Formula & Space group & Case & Functional & Remark & Result \\
\hline
SrCaAgBi intermetallic & F-43m & T = 300 K & r2SCAN+rVV10 & - & lattice thermal conductivity κL 1.0 W/m·K; monoisotopic lattice thermal conductivity 1.0 W/m·K; lattice thermal conductivity κL for 100 nm grains 0.78 W/m·K; thermal diffusivity due to phonons 0.74 mm²/s; volumetric specific heat at constant volume 1.38 MJ/(m³ K); anharmonic phonon linewidth as a percentage of phonon frequency (weighted by heat capacity) 5.3 \\
ferroelectric TaLiO3 & R3c & mobile electrons & r2SCAN + SOC & - & maximum PF/τ at 300 K 30 ×10¹⁰ W/(m K² s); maximum PF/τ at 600 K 65 ×10¹⁰ W/(m K² s); maximum PF/τ at 900 K 85 ×10¹⁰ W/(m K² s) \\
silver indium gallium telluride Ag2InGaTe4 & I-42m & mobile electrons & r2SCAN + SOC & The undoped crystal's own electrons and holes change the coefficient by 10 μV/K or more up to 10¹⁹ per cm³ at 600 K and up to 10¹⁹ at 900 K, and the second set's often at heavier doping and lower temperature too. Those values hang on the gap, and on giving electrons and holes the same relaxation time. r2SCAN usually makes a gap too narrow. HSE06 gives these bands a gap of 0.43 eV & thermopower S with 1e+18 carriers/cm³ at 300 K -116 uV/K; thermopower S with 1e+19 carriers/cm³ at 300 K -98 uV/K; thermopower S with 1e+20 carriers/cm³ at 300 K -53 uV/K \\
cesium telluride Cs2Te & Pnma & - & r2SCAN+rVV10 and r2SCAN & - & strongest IR peak position 57 cm⁻¹; IIR of the strongest band 52.3 km/mol; total IR intensity 180 km/mol; largest ωLO among the polar modes 112 cm⁻¹ \\